With MACE-MPA-0 (machine-learned potential), we obtain for a neutral I vacancy (next to 2 Zn) in CdZnI4 (P-4m2) (24-atom cell, from the pure elements) (remark: doubtful: it includes the strain energy of another functional's geometry) an E_form of 2.16 eV.

Calculations on the point defect V(Ba)× in BaMgZn₂Ga₂ intermetallic (P3̄m1) (pure-element reservoirs, 24-atom supercell) with DFT-HSE06 (remark: doubtful: it includes the strain energy of another functional's geometry) yield an E_form of 2.76 eV.